{"compound": "amorphous SiO2 film surface with an areal OH density of 4.1/nm²", "system": "trimethylaluminium adsorbed on a full inhibitor layer of (dimethylamino)trimethylsilane (bound by SiMe3(NMe2) + H* → SiC3H9* + C2H7N; 2.8 per nm²), 1.45 nm² slab cell, gas phase at 10 Pa", "method": "transition-state theory on ωB97M-V//r²SCAN+rVV10", "remark": "not checked against measurements; one patch of a glass that a learned potential made; the slab has a lower form; with estimated vibrations", "log10 of the equilibrium fractional coverage by the intact molecule, ignoring reactions (250 °C)": -6.6}
{"compound": "clean NiSi(010) surface (indexed in Pnma with b as the shortest axis)", "system": "F atom (in C4F6, which has no bond to the surface; bonded to C; F-C 1.34 Å; one of 4 alike) of reacted octafluorocyclobutane (split into C4F6 (with no bond to the surface) and 2 × F (on Si)), coverage = 0.89/nm2", "method": "RPBE ΔSCF on r²SCAN+rVV10 geometries", "remark": "its lab check passed, but had no case like this; the thin slab distorts; the surface is metastable, as it has a lower form; other products may be lower; a charge-transfer final state, so the main line may lie higher", "core-level F 1s binding energy (from the Fermi level, calibrated to one measured line) [eV]": 687.87}
{"compound": "amorphous indium zinc oxide with an atomic In:Zn ratio of 5:1", "system": "O atom (neighbours In at 2.05 Å (which has 5 O), In at 2.11 Å (6 O), In at 2.12 Å (6 O)), defect-free quenched configuration #1", "method": "DFT-r2SCAN", "remark": "not checked against measurements; a learned potential made the glass", "initial-state O 1s binding-energy shift (relative to its element's mean in the defect-free film) [eV]": -0.15}
{"compound": "clean Cu(111) surface", "system": "1-hexyne adsorbed, 0.88 nm² slab cell, gas phase at 10 Pa", "method": "transition-state theory on optB88-vdW//r²SCAN+rVV10", "remark": "not checked against measurements", "log10 of the equilibrium fractional coverage by the intact molecule, ignoring reactions (250 °C)": -0.7}